Simulation summary

Within DFT (r2SCAN), a neutral Pd vacancy in vysotskite (PdS) (space group P42/m) (site 2c at 0 0.5 0, Pd-rich) is found to have an E_f of 2.65 eV.
A random alloy of Sc0.5Mg0.5S (space group Fm-3m) was studied in DFT (r2SCAN), where its mean first-shell distance R for Sc–S pairs equals 2.63 angstrom and its mean first-shell distance R for Mg–S pairs equals 2.59 angstrom.
Within r²SCAN with HSE06 band edges, a native nitrogen interstitial in Mg2AsN3 (space group Cmc2_1) (assuming phase equilibrium with the bulk decomposition products) (remark: further charges may be stable) is found to have a defect formation energy E^f for a mid-gap Fermi level of 4.21 eV.
Within r²SCAN+rVV10, the (01-1) surface of Sb8Se9S3 (space group P-1) (ending in 2 Se over 2 Se) is found to have a Δz of surface Se (positive away from the slab center) of -0.18 angstrom.
Within hybrid DFT (HSE06), a nitrogen substitutional on oxygen in PtZnBa3O6 (space group R-3c) is found to have a (0/+) donor level above the valence band of 0.68 eV, a (0/+) donor level below the conduction band of 3.64 eV, a (−/0) acceptor level above the valence band of 1.80 eV and a (−/0) acceptor level below the conduction band of 2.51 eV.
cristobalite-like GeSe2 (space group I-42d) was studied in r²SCAN+rVV10 with HSE06 band edges, where its Fermi-level limit for hole doping measured upward from the top of the valence band equals -0.23 eV.
A (001) slab of Sn3Gd8O8 (space group C2/m) (top layer half a plane of Sn, then O) was studied in DFT (r2SCAN), where its isotropic surface stress f (tensile positive) equals 1.0 N/m.
Within r²SCAN with HSE06 band edges, a silicon substitutional on gallium in GaScCu2O4 (space group P-3m1) (at the chemical potential limit most favorable to the defect) is found to have a defect formation energy at the valence band maximum (q = +1) of 1.11 eV and a defect formation energy at the valence band maximum (q = 0) of 3.57 eV.